{"formula": "FeRhO3", "sg": "R-3", "xc": "DFT (PBE)", "magnetic polarisation J (μ_0M) from DFT-PBE [T]": 0.00}
{"formula": "hexagonal FeInO3", "xc": "DFT (PBE)", "magnetic polarisation J (μ_0M) from DFT-PBE [T]": 0.00}
{"formula": "RbFe2F7", "sg": "P-62m", "xc": "DFT (PBE)", "magnetic polarisation J (μ_0M) from DFT-PBE [T]": 0.00}
{"formula": "Ca2FeClF6", "sg": "P4/mmm, tetragonal", "xc": "DFT (PBE)", "magnetic polarisation J (μ_0M) from DFT-PBE [T]": 0.00}
{"formula": "Mn5Co2PtAs2", "sg": "P42/mmc, tetragonal", "xc": "DFT (PBE)", "magnetic polarisation J (μ_0M) from DFT-PBE [T]": 0.00}
{"formula": "NbCo4Pt5", "sg": "Pmmm, orthorhombic", "xc": "DFT (PBE)", "magnetic polarisation J (μ_0M) from DFT-PBE [T]": 0.65}
{"formula": "RbMoF4", "sg": "P4/mbm", "xc": "DFT (PBE)", "magnetic polarisation J (μ_0M) from DFT-PBE [T]": 0.00}
{"formula": "CrCl3 (chromium(III) chloride)", "sg": "P63/mcm, hexagonal", "xc": "DFT (PBE)", "magnetic polarisation J (μ_0M) from DFT-PBE [T]": 0.00}
{"formula": "L10 FeNi", "sg": "P4/mmm, tetragonal", "xc": "DFT (PBE)", "magnetic polarisation J (μ_0M) from DFT-PBE [T]": 1.69}